Computed values

## ordered Sr0.25Ca0.75Po in Pm-3m, #221
PBEsol results
onset energy of strong light absorption (abs. coeff. 10/μm): 2.271 eV
reflectance R at λ = 589 nm: 32.92 %
RI at 589 nm: 3.671
k at 589 nm: 0.268
RI at 193 nm: 1.094
k at 193 nm: 2.164

## LaYRu2CSi2 in Cm, #8
HSE12 results
computed bandgap energy: 0.0 eV